First-principles data

NH₂/NH-terminated β-Si₃N₄(0001) with 6.0 NH₂ nm⁻² and 6.0 NH nm⁻², surface N atom (bonded to H and Si, and to Sb of the adsorbate; accepting an H bond from N, donating an H bond to N; level with the adsorbate-free surface's top heavy atom) beside the adsorbed product of the step N-H* + Sb(OEt)3 → N-Sb(OEt)2* + EtOH, adsorbed at a surface density of 0.67 × 10¹⁴ per cm² by r2SCAN ΔSCF on r2SCAN+rVV10 geometries (remark: its lab check passed, but had no case like this; the product may have lower forms) → initial-state part of the N 1s shift (relative to the substrate's own line) 0.76 eV
clean (001)-oriented C54 TiSi₂ surface, N atom (bonded to 2 C and Hf) of intact adsorbed HfCp(NMe2)3, adsorbed at a surface density of 0.64 × 10¹⁴ per cm² by r2SCAN ΔSCF on r2SCAN+rVV10 geometries (remark: not checked against measurements; the thin slab distorts; the surface is metastable, as it has a lower form; partly dissociated, with a bond stretched by over 18%; at best metastable, as a reacted form is lower) → initial-state part of the N 1s shift (relative to N bonded to 2 C and Hf in gaseous HfCp(NMe2)3, a mean over 3 such atoms, after adding the adsorbate-free surface's work function) 0.67 eV